r²SCAN+rVV10 gives Mg5InBi4 (P-3m1) a modulus of rigidity (G) of 14 GPa and an elastic modulus (E) of 38 GPa.

r2SCAN meta-GGA gives the (201) facet of Pd4Sb (P-1) a surface energy σ of 1.21 J/m².

r2SCAN meta-GGA predicts that HfCoRuGa (F-43m) has a formation energy of -0.54 eV/atom.

r2SCAN meta-GGA predicts that Ta3V4C5As3 (P3m1) has a volume per atom of 12.9 Å3/atom.

In experiments on NaBiO3 (R-3), the band gap is 2.62 eV. r²SCAN+rVV10 predicts that NaBiO3 (R-3c) (no spin) has a calculated electronic band gap of 1.60 eV.

DD-r²SCANH with spin-orbit coupling gives Mg2CdZn2Te5 (I-4m2) a DD-r²SCANH E_g(min. direct) − E_g(fundamental) of 0.00 eV.

r²SCAN+U predicts that NaNd2FeO6 (Cm) (remark: 4f moments left out) has a largest atomic magnetic moment of 3.16 μB and a saturation magnetic polarisation J_s of 0.00 T.

HSE06 hybrid DFT predicts that LiSrP (P4/nmm) has a formation energy of -1.09 eV/atom.